First-principles data

Crystal  Space group  Method  Real part ε1 of the complex permittivity for 633 nm light  Imaginary dielectric function ε2(633 nm)
rhombohedral Ti7Al6  R-3m  r²SCAN  -4.4  23
tetragonal LaIrPdGe2  P4/nmm  r²SCAN  -5.0  10
tetragonal Ti3Ru2Pt  P4/mmm  r²SCAN  9.2  23
tetragonal YPt2AlSi  P4/nmm  r²SCAN  -6.1  9.6
orthorhombic Ca3Ag9Al2  Immm  r²SCAN  -17  11
Pd14SnTe  P4/mmm  r²SCAN  -9.2  20
NiCu2Au  I4/mmm  r²SCAN  -10  22
tetragonal La2Pt3AgZn4  P-4m2  r²SCAN  -7.4  12
V4GeC2  R-3m  r²SCAN  -1.1  31
trigonal Pb2Bi2Te5  P-3m1  r2SCAN+rVV10  15  34
cubic Ce6Mg23C  Fm-3m  r²SCAN  -10  18
La4PtPTe2  P2/m  r2SCAN+rVV10  6.2  4.1
hexagonal Sc2HfB6  P6/mmm  r²SCAN  9.8  5.1
orthorhombic La4Pt3Ga  Pmm2  r²SCAN  -0.77  12
monoclinic Sc6Pt5Sn  P2/m  r²SCAN  -4.2  8.9
hexagonal Sr2Pd3Ga  P6_3/mmc  r²SCAN  -4.4  14
orthorhombic LiSr2Si3  Fddd  r²SCAN  10  9.5
BaSr2Zn2Si2  R-3m  r2SCAN+rVV10  6.8  13
Ba2Ni4Ga3Sn  P-4m2  r²SCAN  -7.3  14
Cu6AuAl  P-6m2  r²SCAN  -16  11
cubic CrRhGa2  Fm-3m  r²SCAN  5.0  18
monoclinic La4SeBr5  C2/m  r2SCAN+rVV10  -1.2  5.1
tetragonal LaNi4Zn8  I4/mmm  r²SCAN  -3.0  19
monoclinic TaNi2TeSe2  P2_1/m  r2SCAN+rVV10  8.9  11